When the (10-11) facet of SnGe3Te4 (R3m, #160) is calculated with r2SCAN+rVV10, the surface energy γ is 0.35 J/m2. We ran r2SCAN on the (11-24) facet of ErZnAl (P6_3/mmc, #194) and found that its surface energy γ is 1.36 J/m2.